Computed values

- wurtzite BP (P63mc): GW (G0W0@PBE) calculated electronic band gap 1.6 eV [experiment: BP (zinc blende, F-43m): band gap 2.0 eV]
- LiTaS3 (R3c): r2SCAN volume 19 A^3/atom